When Tl2Ga2Se3Te (R3m) is calculated with PBE+D3(BJ), the atomic volume is 28 Å³ per atom.